titanium mononitride (space group Fm-3m), isolated 0.37 nm thick (111) slab, 3 atomic layers, Ti-terminated on both sides, T = 300 K, transport along [10-1] | RPBE on rescaled r²SCAN geometries (remark: not checked against measurements) | conductance per unit width in the ballistic limit (Fermi energy shifted by -0.2 eV) 3.09 G₀/nm | conductance per unit width in the ballistic limit (Fermi energy shifted by -0.1 eV) 4.56 G₀/nm | conductance per unit width in the ballistic limit (Fermi energy shifted by +0.1 eV) 4.80 G₀/nm | conductance per unit width in the ballistic limit (Fermi energy shifted by +0.2 eV) 5.22 G₀/nm
nickel monoaluminide (space group Pm-3m), isolated 1.21 nm thick (110) slab, 6 layers of atoms, upper face decorated with ordered fluorine adatoms (8.6 nm⁻²), J ∥ [1-10], T = 300 K | r²SCAN (remark: not checked against measurements) | conductance per unit width in the ballistic limit (Fermi energy shifted by -0.2 eV) 13.2 G₀/nm | conductance per unit width in the ballistic limit (Fermi energy shifted by -0.1 eV) 14.2 G₀/nm | conductance per unit width in the ballistic limit (Fermi energy shifted by +0.1 eV) 12.9 G₀/nm | conductance per unit width in the ballistic limit (Fermi energy shifted by +0.2 eV) 11.6 G₀/nm
IrAl (space group Pm-3m), isolated 0.64 nm thick (110) slab, 3 layers of atoms, upper face decorated with ordered oxygen adatoms (7.9 nm⁻²), J ∥ [001], T = 300 K | PBEsol + non-self-consistent spin-orbit coupling on rescaled r²SCAN geometries (remark: not checked against measurements) | conductance per unit width in the ballistic limit (Fermi energy shifted by -0.2 eV) 6.46 G₀/nm | conductance per unit width in the ballistic limit (Fermi energy shifted by -0.1 eV) 6.85 G₀/nm | conductance per unit width in the ballistic limit (Fermi energy shifted by +0.1 eV) 7.35 G₀/nm | conductance per unit width in the ballistic limit (Fermi energy shifted by +0.2 eV) 7.34 G₀/nm
cobalt disilicide (space group Fm-3m), isolated 3.07 nm thick (111) slab, 30 atomic layers, Si termination top and bottom, bulk-truncated d12(Si–Co) = 0.77 Å, ordered H adatoms (8.2 nm⁻²) on the top face only, 300 K, I ∥ [10-1] | PBEsol on rescaled r²SCAN geometries (remark: not checked against measurements) | conductance per unit width in the ballistic limit (Fermi energy shifted by -0.2 eV) 30.0 G₀/nm | conductance per unit width in the ballistic limit (Fermi energy shifted by -0.1 eV) 28.6 G₀/nm | conductance per unit width in the ballistic limit (Fermi energy shifted by +0.1 eV) 27.0 G₀/nm | conductance per unit width in the ballistic limit (Fermi energy shifted by +0.2 eV) 25.3 G₀/nm
gold (space group Fm-3m), isolated 0.24 nm thick (111) slab, 1 atom thick, at 300 K, current in the [1-21] direction | PBEsol + non-self-consistent spin-orbit coupling on rescaled r²SCAN geometries (remark: not checked against measurements) | ballistic Landauer conductance per width 2.90 G₀/nm | Sharvin conductance per unit area 0.952 ×10¹⁵ S/m² | ratio of ballistic conductance per cross-sectional area to that of the bulk 1.08 | σ/σ_bulk in the constant relaxation time approximation with τ = τ_bulk 1.31
tungsten disilicide (space group I4/mmm), isolated 0.59 nm thick (101) slab, 6 atomic layers thick, terminated on each side by Si 0.99 Å above the next W plane before relaxation, current in the [010] direction at 300 K | r²SCAN (remark: not checked against measurements) | conductance per unit width in the ballistic limit (Fermi energy shifted by -0.2 eV) 6.47 G₀/nm | conductance per unit width in the ballistic limit (Fermi energy shifted by -0.1 eV) 6.96 G₀/nm | conductance per unit width in the ballistic limit (Fermi energy shifted by +0.1 eV) 4.87 G₀/nm | conductance per unit width in the ballistic limit (Fermi energy shifted by +0.2 eV) 3.43 G₀/nm
rhodium silicide (space group P213), isolated 0.81 nm thick (111) slab, 12-atomic-layer slab, asymmetrically terminated, top ending in Rh and truncated 0.81 Å above the next Si layer, 300 K, J ∥ [10-1] | r²SCAN (remark: not checked against measurements; very sensitive to the Fermi level) | ballistic Landauer conductance per width 2.67 G₀/nm | Sharvin conductance per unit area 0.255 ×10¹⁵ S/m² | ratio of ballistic conductance per cross-sectional area to that of the bulk 2.60 | σ/σ_bulk in the constant relaxation time approximation with τ = τ_bulk 1.30
niobium metal (space group Im-3m), isolated 0.23 nm thick (110) slab, 1 atom thick, at 300 K, current in the [1-1-1] direction | r²SCAN (remark: not checked against measurements) | ballistic Landauer conductance per width 7.32 G₀/nm | Sharvin conductance per unit area 2.42 ×10¹⁵ S/m² | ratio of ballistic conductance per cross-sectional area to that of the bulk 1.31 | σ/σ_bulk in the constant relaxation time approximation with τ = τ_bulk 1.42
iridium (space group Fm-3m), isolated 1.78 nm thick (111) slab, 8 layers of atoms, upper face decorated with ordered oxygen adatoms (7.8 nm⁻²), J ∥ [1-21], T = 300 K | PBEsol on rescaled r²SCAN geometries (remark: not checked against measurements) | conductance per unit width in the ballistic limit (Fermi energy shifted by -0.2 eV) 33.9 G₀/nm | conductance per unit width in the ballistic limit (Fermi energy shifted by -0.1 eV) 33.2 G₀/nm | conductance per unit width in the ballistic limit (Fermi energy shifted by +0.1 eV) 33.0 G₀/nm | conductance per unit width in the ballistic limit (Fermi energy shifted by +0.2 eV) 33.3 G₀/nm
nickel monosilicide (space group Pnma), isolated 0.67 nm thick (010) slab, 4 layers of atoms, upper face decorated with ordered oxygen adatoms (3.5 nm⁻²), J ∥ [001], T = 300 K | r²SCAN (remark: not checked against measurements) | conductance per unit width in the ballistic limit (Fermi energy shifted by -0.2 eV) 2.84 G₀/nm | conductance per unit width in the ballistic limit (Fermi energy shifted by -0.1 eV) 2.95 G₀/nm | conductance per unit width in the ballistic limit (Fermi energy shifted by +0.1 eV) 2.47 G₀/nm | conductance per unit width in the ballistic limit (Fermi energy shifted by +0.2 eV) 3.38 G₀/nm
tantalum phosphide (space group I41md), isolated 2.28 nm thick (001) slab, asymmetric slab of 16 atomic layers, Ta-terminated top surface, 300 K, transport along the higher-conductivity in-plane <100> direction | RPBE on rescaled r²SCAN geometries (remark: not checked against measurements; functionals differ widely on its moments) | conductance per unit width in the ballistic limit (Fermi energy shifted by -0.2 eV) 12.7 G₀/nm | conductance per unit width in the ballistic limit (Fermi energy shifted by -0.1 eV) 10.7 G₀/nm | conductance per unit width in the ballistic limit (Fermi energy shifted by +0.1 eV) 7.64 G₀/nm | conductance per unit width in the ballistic limit (Fermi energy shifted by +0.2 eV) 6.59 G₀/nm
nickel disilicide (space group Fm-3m), isolated 0.72 nm thick (100) slab, 5 atomic layers, Si-terminated on both sides, T = 300 K, transport along [011] | r²SCAN (remark: not checked against measurements) | conductance per unit width in the ballistic limit (Fermi energy shifted by -0.2 eV) 9.11 G₀/nm | conductance per unit width in the ballistic limit (Fermi energy shifted by -0.1 eV) 9.02 G₀/nm | conductance per unit width in the ballistic limit (Fermi energy shifted by +0.1 eV) 9.12 G₀/nm | conductance per unit width in the ballistic limit (Fermi energy shifted by +0.2 eV) 9.22 G₀/nm
CoSi (space group P213), free-standing 0.66 nm thick (100) film, 12 atomic layers, both faces Co/Si-terminated and cut 0.87 Å above the next Co/Si layer, with 5.2 N atoms/nm² adsorbed in an ordered layer on the top face, 300 K, current along the less conductive in-plane <100> axis | r²SCAN (remark: not checked against measurements; magnetic here, unlike the bulk, perhaps spuriously; functionals differ widely on its moments) | ballistic Landauer conductance per width 2.12 G₀/nm | Sharvin conductance per unit area 0.250 ×10¹⁵ S/m² | ratio of ballistic conductance per cross-sectional area to that of the bulk 3.81 | σ/σ_bulk in the constant relaxation time approximation with τ = τ_bulk 4.94 | percentage of ballistic conductance carried by majority-spin electrons 78 % | ballistic conductance relative to the clean film along the same crystal direction 0.662
tungsten (space group Im-3m), isolated 4.04 nm thick (110) slab, 18 atomic layers thick, [1-1-1] transport direction, T = 300 K | PBEsol on rescaled r²SCAN geometries (remark: not checked against measurements) | ballistic Landauer conductance per width 51.1 G₀/nm | Sharvin conductance per unit area 0.985 ×10¹⁵ S/m² | ratio of ballistic conductance per cross-sectional area to that of the bulk 1.03 | σ/σ_bulk in the constant relaxation time approximation with τ = τ_bulk 0.924
Ru2Si (space group Pnma), isolated 0.99 nm thick (001) slab, 16 atomic layers thick, terminated on each side by Si 0.24 Å above the next Ru plane before relaxation, current in the [010] direction at 300 K | r²SCAN (remark: not checked against measurements) | conductance per unit width in the ballistic limit (Fermi energy shifted by -0.2 eV) 9.97 G₀/nm | conductance per unit width in the ballistic limit (Fermi energy shifted by -0.1 eV) 9.92 G₀/nm | conductance per unit width in the ballistic limit (Fermi energy shifted by +0.1 eV) 8.21 G₀/nm | conductance per unit width in the ballistic limit (Fermi energy shifted by +0.2 eV) 8.91 G₀/nm
titanium aluminide (space group P4/mmm), isolated 3.05 nm thick (001) slab, indices of the four-atom cell, 15 atomic layers, both faces Al-terminated, 300 K, current along [100] | RPBE on rescaled r²SCAN geometries (remark: not checked against measurements) | ballistic Landauer conductance per width 28.3 G₀/nm | Sharvin conductance per unit area 0.712 ×10¹⁵ S/m² | ratio of ballistic conductance per cross-sectional area to that of the bulk 0.838 | σ/σ_bulk in the constant relaxation time approximation with τ = τ_bulk 0.744
molybdenum disilicide (space group I4/mmm), isolated 1.95 nm thick (001) slab, 15 atomic layers thick, terminated on each side by Si 1.29 Å above the next Mo plane before relaxation, current in the [010] direction at 300 K | RPBE on rescaled r²SCAN geometries (remark: not checked against measurements) | ballistic Landauer conductance per width 5.09 G₀/nm | Sharvin conductance per unit area 0.200 ×10¹⁵ S/m² | ratio of ballistic conductance per cross-sectional area to that of the bulk 1.79 | σ/σ_bulk in the constant relaxation time approximation with τ = τ_bulk 1.58
molybdenum phosphide (space group P-6m2), isolated 1.12 nm thick (10-10) slab, thickness: 8 atomic layers, non-equivalent faces, top termination: P, top-side adsorbate: F (ordered, 9.7 atoms/nm²), T = 300 K, J ∥ [1-210] | r²SCAN (remark: not checked against measurements) | conductance per unit width in the ballistic limit (Fermi energy shifted by -0.2 eV) 8.60 G₀/nm | conductance per unit width in the ballistic limit (Fermi energy shifted by -0.1 eV) 7.93 G₀/nm | conductance per unit width in the ballistic limit (Fermi energy shifted by +0.1 eV) 7.85 G₀/nm | conductance per unit width in the ballistic limit (Fermi energy shifted by +0.2 eV) 7.92 G₀/nm
rhodium metal (space group Fm-3m), isolated 1.14 nm thick (100) slab, 6 layers of atoms, upper face decorated with ordered oxygen adatoms (6.9 nm⁻²), J ∥ [001], T = 300 K | RPBE on rescaled r²SCAN geometries (remark: not checked against measurements) | ballistic Landauer conductance per width 21.2 G₀/nm | Sharvin conductance per unit area 1.42 ×10¹⁵ S/m² | ratio of ballistic conductance per cross-sectional area to that of the bulk 0.609 | σ/σ_bulk in the constant relaxation time approximation with τ = τ_bulk 0.357 | ballistic conductance relative to the clean film along the same crystal direction 0.771
elemental silver (space group Fm-3m), isolated 0.95 nm thick (111) slab, 4 atomic layers thick, [1-21] transport direction, T = 300 K | PBEsol on rescaled r²SCAN geometries (remark: not checked against measurements) | ballistic Landauer conductance per width 10.8 G₀/nm | Sharvin conductance per unit area 0.895 ×10¹⁵ S/m² | ratio of ballistic conductance per cross-sectional area to that of the bulk 1.01 | σ/σ_bulk in the constant relaxation time approximation with τ = τ_bulk 0.984
Ta (space group Im-3m), free-standing 3.98 nm thick (110) film, 17 atomic layers, 300 K, current along [1-1-1] | PBEsol on rescaled r²SCAN geometries (remark: not checked against measurements) | ballistic Landauer conductance per width 74.0 G₀/nm | Sharvin conductance per unit area 1.45 ×10¹⁵ S/m² | ratio of ballistic conductance per cross-sectional area to that of the bulk 0.807 | σ/σ_bulk in the constant relaxation time approximation with τ = τ_bulk 0.676
copper dialuminide (space group I4/mcm), isolated 1.1 nm thick (100) slab, 11 atomic planes, both surfaces truncated at the Al plane 1.09 Å above the next Al plane, current in the [010] direction at 300 K | r²SCAN (remark: not checked against measurements) | conductance per unit width in the ballistic limit (Fermi energy shifted by -0.2 eV) 12.0 G₀/nm | conductance per unit width in the ballistic limit (Fermi energy shifted by -0.1 eV) 11.9 G₀/nm | conductance per unit width in the ballistic limit (Fermi energy shifted by +0.1 eV) 12.2 G₀/nm | conductance per unit width in the ballistic limit (Fermi energy shifted by +0.2 eV) 12.7 G₀/nm
Pd2Si (space group P-62m), free-standing 0.32 nm thick (11-20) film, 5 atomic layers, unlike faces with the top one Pd-terminated and cut 0.44 Å above the next Pd layer, 300 K, current along [1-100] | r²SCAN (remark: not checked against measurements) | ballistic Landauer conductance per width 1.86 G₀/nm | Sharvin conductance per unit area 0.445 ×10¹⁵ S/m² | ratio of ballistic conductance per cross-sectional area to that of the bulk 1.27 | σ/σ_bulk in the constant relaxation time approximation with τ = τ_bulk 0.681
molybdenum (space group Im-3m), isolated 0.18 nm thick (111) slab, 2 atomic layers thick, [10-1] transport direction, T = 300 K | PBEsol on rescaled r²SCAN geometries (remark: not checked against measurements; gapped, so only thermal carriers conduct and the value is very unsure) | ballistic Landauer conductance per width 0.000 G₀/nm | Sharvin conductance per unit area 0.000 ×10¹⁵ S/m² | ratio of ballistic conductance per cross-sectional area to that of the bulk 0.000 | σ/σ_bulk in the constant relaxation time approximation with τ = τ_bulk 0.000
osmium (space group P63/mmc), isolated 0.65 nm thick (0001) slab, 3 atomic layers thick, [1-100] transport direction, T = 300 K | PBEsol + non-self-consistent spin-orbit coupling on rescaled r²SCAN geometries (remark: not checked against measurements) | conductance per unit width in the ballistic limit (Fermi energy shifted by -0.2 eV) 9.98 G₀/nm | conductance per unit width in the ballistic limit (Fermi energy shifted by -0.1 eV) 11.4 G₀/nm | conductance per unit width in the ballistic limit (Fermi energy shifted by +0.1 eV) 12.3 G₀/nm | conductance per unit width in the ballistic limit (Fermi energy shifted by +0.2 eV) 12.4 G₀/nm
titanium disilicide (space group Fddd), isolated 1.7 nm thick (001) slab, axes a, b, c in increasing length, film of 8 atomic layers with an ordered N adsorbate layer of 5.1 atoms per nm² on top, conduction along [100] at 300 K | PBEsol on rescaled r²SCAN geometries (remark: not checked against measurements; functionals differ widely on its moments) | conductance per unit width in the ballistic limit (Fermi energy shifted by -0.2 eV) 10.9 G₀/nm | conductance per unit width in the ballistic limit (Fermi energy shifted by -0.1 eV) 10.9 G₀/nm | conductance per unit width in the ballistic limit (Fermi energy shifted by +0.1 eV) 10.6 G₀/nm | conductance per unit width in the ballistic limit (Fermi energy shifted by +0.2 eV) 11.5 G₀/nm
titanium monosilicide (space group Pnma), isolated 1.3 nm thick (100) slab, 16 atomic layers thick, terminated on each side by Ti 0.86 Å above the next Si plane before relaxation, current in the [010] direction at 300 K | PBEsol on rescaled r²SCAN geometries (remark: not checked against measurements; very sensitive to the Fermi level) | conductance per unit width in the ballistic limit (Fermi energy shifted by -0.2 eV) 5.13 G₀/nm | conductance per unit width in the ballistic limit (Fermi energy shifted by -0.1 eV) 4.55 G₀/nm | conductance per unit width in the ballistic limit (Fermi energy shifted by +0.1 eV) 4.02 G₀/nm | conductance per unit width in the ballistic limit (Fermi energy shifted by +0.2 eV) 5.18 G₀/nm
cobalt aluminide (space group Pm-3m), isolated 0.8 nm thick (110) slab, 4 layers of atoms, upper face decorated with ordered nitrogen adatoms (8.9 nm⁻²), J ∥ [1-10], T = 300 K | GGA-PBEsol (remark: not checked against measurements; the adsorbed layer is unstable against desorbing as molecules) | conductance per unit width in the ballistic limit (Fermi energy shifted by -0.2 eV) 4.53 G₀/nm | conductance per unit width in the ballistic limit (Fermi energy shifted by -0.1 eV) 3.49 G₀/nm | conductance per unit width in the ballistic limit (Fermi energy shifted by +0.1 eV) 5.10 G₀/nm | conductance per unit width in the ballistic limit (Fermi energy shifted by +0.2 eV) 4.74 G₀/nm
rhodium aluminide (space group Pm-3m), isolated 1.12 nm thick (111) slab, 13 atomic layers, Al-terminated on both sides, T = 300 K, transport along [10-1] | PBEsol + non-self-consistent spin-orbit coupling on rescaled r²SCAN geometries (remark: not checked against measurements) | conductance per unit width in the ballistic limit (Fermi energy shifted by -0.2 eV) 8.40 G₀/nm | conductance per unit width in the ballistic limit (Fermi energy shifted by -0.1 eV) 8.17 G₀/nm | conductance per unit width in the ballistic limit (Fermi energy shifted by +0.1 eV) 7.64 G₀/nm | conductance per unit width in the ballistic limit (Fermi energy shifted by +0.2 eV) 5.58 G₀/nm
Ru (space group P63/mmc), free-standing 0.7 nm thick (10-10) film, 6 atomic layers, both faces Ru-terminated and cut 0.78 Å above the next layer, 300 K, current along [1-210] | r²SCAN (remark: not checked against measurements; magnetic here, unlike the bulk, perhaps spuriously; functionals differ widely on its moments) | ballistic Landauer conductance per width 14.8 G₀/nm | Sharvin conductance per unit area 1.62 ×10¹⁵ S/m² | ratio of ballistic conductance per cross-sectional area to that of the bulk 1.11 | σ/σ_bulk in the constant relaxation time approximation with τ = τ_bulk 0.820 | percentage of ballistic conductance carried by majority-spin electrons 50 %
NbAs (space group I41md), free-standing 1.18 nm thick (001) film, 8 atomic layers, unlike faces with the top one Nb-terminated, 300 K, current along the less conductive in-plane <100> axis | PBEsol on rescaled r²SCAN geometries (remark: not checked against measurements) | conductance per unit width in the ballistic limit (Fermi energy shifted by -0.2 eV) 7.18 G₀/nm | conductance per unit width in the ballistic limit (Fermi energy shifted by -0.1 eV) 6.30 G₀/nm | conductance per unit width in the ballistic limit (Fermi energy shifted by +0.1 eV) 4.91 G₀/nm | conductance per unit width in the ballistic limit (Fermi energy shifted by +0.2 eV) 3.83 G₀/nm
Mo3Al (space group Pm-3n), isolated 0.93 nm thick (100) slab, thickness: 7 atomic layers, termination: Al/Mo on each face, T = 300 K, J ∥ more conductive in-plane <100> axis | PBEsol + non-self-consistent spin-orbit coupling on rescaled r²SCAN geometries (remark: not checked against measurements) | ballistic Landauer conductance per width 7.35 G₀/nm | Sharvin conductance per unit area 0.617 ×10¹⁵ S/m² | ratio of ballistic conductance per cross-sectional area to that of the bulk 1.11 | σ/σ_bulk in the constant relaxation time approximation with τ = τ_bulk 0.836